First-principles data

Hg2Sn2SbP3 (space group C2, #5) was studied in r2SCAN+rVV10, where its formation energy from the elements equals 0.03 eV atom⁻¹.
Within DFT (PBEsol), CrZr31N32 (space group Pm-3m, #221) is found to have a formation energy from the elements of -1.88 eV atom⁻¹.
Sm2(CN2)3 (space group R-3c, #167) (spin-unpolarized) was studied in r2SCAN+rVV10, where its formation energy from the elements equals -0.89 eV atom⁻¹.
Within r2SCAN meta-GGA, L11 AgSbTe2 is found to have a formation energy from the elements of -0.10 eV atom⁻¹. Experimentally, AgSbTe2 (Fm-3m) has a formation enthalpy of -44.5 kJ/mol (298 K, EMF).
Within r2SCAN meta-GGA, BaLuCuS3 (space group Cmcm, #63) is found to have a formation energy from the elements of -1.96 eV atom⁻¹.
Within r2SCAN meta-GGA, As (space group Fm-3m, #225) (spin-unpolarized) is found to have a formation energy from the elements of 0.76 eV atom⁻¹. Experiment gives As (yellow) a formation enthalpy of 14.6 kJ/mol (298 K).
Within r2SCAN meta-GGA, La5In2Ge (space group I4/mcm) is found to have a formation energy from the elements of -0.63 eV atom⁻¹.
Hf3N4 (space group Pnma) was studied in r2SCAN meta-GGA, where its formation energy from the elements equals -1.80 eV atom⁻¹.
Within r2SCAN meta-GGA, Sm2Pd5Cu5 (space group Cmmm, #65) is found to have a formation energy from the elements of -0.47 eV atom⁻¹.
GdBiSe3 (space group Pnma) was studied in r2SCAN meta-GGA, where its formation energy from the elements equals -1.24 eV atom⁻¹.
RbAsCl4 (space group P21/c, #14) was studied in r2SCAN+rVV10, where its formation energy from the elements equals -1.36 eV atom⁻¹.
Within r2SCAN meta-GGA, RhBO3 (space group R-3c, #167) is found to have a formation energy from the elements of -1.76 eV atom⁻¹.
Ge2TeSe (space group R3m) was studied in HSE06+D3, where its formation energy from the elements equals -0.14 eV atom⁻¹.
Within r2SCAN meta-GGA, PrLuO3 perovskite is found to have a formation energy from the elements of -3.71 eV atom⁻¹.
Sr2Ni9Ga (space group Cmmm, #65) was studied in r2SCAN meta-GGA, where its formation energy from the elements equals -0.07 eV atom⁻¹.
Rb3BiBr6 (space group Pnma, #62) was studied in r2SCAN+rVV10, where its formation energy from the elements equals -1.57 eV atom⁻¹.
Within r2SCAN+rVV10, pyrochlore Er2Ti2O7 is found to have a formation energy from the elements of -3.74 eV atom⁻¹.
Within r2SCAN meta-GGA, Sr5InAl5 (space group P-6m2) is found to have a formation energy from the elements of -0.34 eV atom⁻¹.
Hf6Ni8Be15 (space group Fm-3m, #225) was studied in r2SCAN meta-GGA, where its formation energy from the elements equals -0.42 eV atom⁻¹.
Na2SrSnSe4 (space group I-42m) was studied in HSE06+D3, where its formation energy from the elements equals -1.25 eV atom⁻¹.
Mg16TiAl12 (space group I-43m, #217) was studied in r2SCAN meta-GGA, where its formation energy from the elements equals -0.03 eV atom⁻¹.
Within DFT (PBEsol), Ba3LaIn4 (space group P4/mmm, #123) is found to have a formation energy from the elements of -0.44 eV atom⁻¹.
Lu7CoW8O32 (space group C2, #5) was studied in r2SCAN+U, where its formation energy from the elements equals -2.81 eV atom⁻¹.
V8Co (space group C2/m, #12) was studied in r2SCAN meta-GGA, where its formation energy from the elements equals -0.06 eV atom⁻¹.